## KICl2 (#194), gap: HSE06, wavelength: 589, thickness: 500
PBE with independent particles and HSE06's gap results
electronic permittivity by independent particles: 3.11

## CsZnPSe4 (#23)
r2SCAN+rVV10 with independent particles and HSE06's gap results
electronic permittivity by independent particles: 4.52
Abbe number: 14.1
spread of the onset of absorption between polarisations: 0.15 eV
limiting solar efficiency of a film 500 nm thick: 3.1 %
absorption coefficient at 589 nm: 0.00 per μm

## LiIn2PS2 (#119)
r2SCAN+rVV10 with independent particles and HSE06's gap results
electronic permittivity by independent particles: 6.06
spread of the onset of absorption between polarisations: 0.21 eV
limiting solar efficiency of a film 500 nm thick: 17.1 %
absorption coefficient at 589 nm: 0.00 per μm

## LaTeCl (#129)
an independent-particle absorption spectrum (r2SCAN+D4, shifted to HSE06's gap) results
electronic permittivity by independent particles: 7.40
long-wave birefringence by independent particles: 0.166
long-wave refractive index by independent particles: 2.72
theoretical height of the onset of absorption above the band gap: 0.58 eV

## Ba2UO2Br2F4 (#12)
an independent-particle absorption spectrum (r2SCAN, shifted to HSE06's gap) results
electronic permittivity by independent particles: 3.08
spread of the onset of absorption between polarisations: 1.06 eV
theoretical height of the onset of absorption above the band gap: 1.36 eV

## As8O11 (#2)
r2SCAN with independent particles and G0W0's gap results
electronic permittivity by independent particles: 3.58
Abbe number: 29.4
spread of the onset of absorption between polarisations: 0.10 eV
absorption coefficient at 230 nm: 20.71 per μm

## SnMoO4 (#198)
r2SCAN with independent particles and HSE06's gap results
electronic permittivity by independent particles: 4.67
Abbe number: 17.8
spread of the onset of absorption between polarisations: 0.00 eV
absorption coefficient at 589 nm: 0.00 per μm

## SbTeI (#156)
r2SCAN+rVV10 with independent particles and HSE06's gap results
electronic permittivity by independent particles: 13.84
spread of the onset of absorption between polarisations: 0.03 eV
absorption coefficient at 589 nm: 28.80 per μm

## LiBiSe2 (#166), gap: HSE06, wavelength: 589, thickness: 500
r2SCAN with independent particles and HSE06's gap results
electronic permittivity by independent particles: 11.41

## Na2SnO2 (#61)
r2SCAN+rVV10 with independent particles and HSE06's gap results
electronic permittivity by independent particles: 4.28
Abbe number: 6.4
spread of the onset of absorption between polarisations: 0.19 eV
limiting solar efficiency of a film 500 nm thick: 3.4 %
absorption coefficient at 589 nm: 0.00 per μm

## Hg3GeF6 (#148)
an independent-particle absorption spectrum (r2SCAN, shifted to HSE06's gap) results
electronic permittivity by independent particles: 4.19
theoretical height of the onset of absorption above the band gap: 0.44 eV

## C3N4 (Cmcm)
r2SCAN+rVV10 with independent particles and HSE06's gap results
electronic permittivity by independent particles: 4.60
spread of the onset of absorption between polarisations: 0.49 eV
limiting solar efficiency of a film 500 nm thick: 3.5 %
absorption coefficient at 589 nm: 0.00 per μm

## SrAl2Te4 (I422)
r2SCAN with independent particles and HSE06's gap results
electronic permittivity by independent particles: 6.56
spread of the onset of absorption between polarisations: 0.00 eV
limiting solar efficiency of a film 500 nm thick: 3.1 %
absorption coefficient at 589 nm: 0.00 per μm

## α-PdCl2
an independent-particle absorption spectrum (r2SCAN+rVV10, shifted to HSE06's gap) results
electronic permittivity by independent particles: 4.84
spread of the onset of absorption between polarisations: 0.07 eV
theoretical height of the onset of absorption above the band gap: 0.51 eV

## ZrSn2SeS5 (#156), gap: HSE06, wavelength: 589, thickness: 500
r2SCAN+rVV10 with independent particles and HSE06's gap results
electronic permittivity by independent particles: 8.02

## InGa2Se3 (#12)
r2SCAN+rVV10 with independent particles and HSE06's gap results
electronic permittivity by independent particles: 7.31
spread of the onset of absorption between polarisations: 1.31 eV
limiting solar efficiency of a film 500 nm thick: 25.1 %
absorption coefficient at 589 nm: 1.81 per μm

## ZnSe6 (#5), gap: HSE06, wavelength: 589, thickness: 500
r2SCAN+rVV10 with independent particles and HSE06's gap results
electronic permittivity by independent particles: 10.86

## Cs2SiAs2 (#72)
r2SCAN+rVV10 with independent particles and HSE06's gap results
electronic permittivity by independent particles: 6.02
spread of the onset of absorption between polarisations: 0.26 eV
limiting solar efficiency of a film 500 nm thick: 12.4 %
absorption coefficient at 589 nm: 0.00 per μm

## BaSbO3 (#148)
r2SCAN with independent particles and G0W0's gap results
electronic permittivity by independent particles: 5.33
spread of the onset of absorption between polarisations: 0.00 eV
limiting solar efficiency of a film 500 nm thick: 2.4 %
absorption coefficient at 285 nm: 8.90 per μm

## CsAuBrCl2 (I4/mmm)
r2SCAN+rVV10 with independent particles and HSE06's gap results
electronic permittivity by independent particles: 7.77
spread of the onset of absorption between polarisations: 0.72 eV
absorption coefficient at 589 nm: 50.70 per μm

## LiLuC (#216)
r2SCAN+D4 with independent particles and r2SCAN+D4's gap results
electronic permittivity by independent particles: 10.31
spread of the onset of absorption between polarisations: 0.00 eV

## CsInBr3 (#225)
an independent-particle absorption spectrum (r2SCAN+rVV10, shifted to HSE06's gap) results
electronic permittivity by independent particles: 5.26
long-wave birefringence by independent particles: 0.000
long-wave refractive index by independent particles: 2.29
spread of the onset of absorption between polarisations: 0.00 eV
theoretical height of the onset of absorption above the band gap: 0.75 eV

## K2Pd3Te4 (#166), gap: HSE06, wavelength: 589, thickness: 500
r2SCAN+rVV10 with independent particles and HSE06's gap results
electronic permittivity by independent particles: 9.32

## BaSbO3Se (#148)
an independent-particle absorption spectrum (r2SCAN, shifted to HSE06's gap) results
electronic permittivity by independent particles: 3.62
spread of the onset of absorption between polarisations: 0.43 eV
theoretical height of the onset of absorption above the band gap: 0.30 eV